1. polar orthorhombic (Pca21) ZrO2, +3% biaxially strained (001) film, homogeneous polarization reversal, O ions traversing the metal planes, Pbcm path: RPA@r2SCAN on r2SCAN+rVV10 geometries (remark: not checked against measurements) switching barrier 149.8 meV per formula unit